K3Pr2AcS6 in C2/m / r²SCAN+rVV10 shifted to the HSE06 gap / n(589 nm, E ⊥ ab) 2.15 / refractive index n$_b$ at 589 nm 2.28 / refractive index n along [100] at λ = 589 nm 2.28
BaCaSn in P4/nmm / r²SCAN shifted to the HSE06 gap / refractive index for 589 nm light polarised normal to the c axis 3.62 / refractive index n$_c$ at 589 nm 4.04